compound, symmetry, system, functional, remark, ¹⁹³Ir isotropic hyperfine coupling constant A_iso [MHz]
α-Al₂O₃, R-3c, "Irᵢ defect, charge -2, spin 1/2, about C1 symmetry, nucleus: Ir with 4 Al at 2.21 to 2.53 Å and 4 O at 2.28 to 2.51 Å, part of the defect and with the most spin", HSE06 hybrid DFT, "transition-metal guests' couplings missed their lab check; a lower, rearranged state exists; much of the isotropic part may be the PAW potential's error; the PAW potential made test molecules' isotropic parts too large; the orbital term is left out, and may be large; the isotropic part lacks core polarization; in a test radical the isotropic part was over 25% off the all-electron value", 533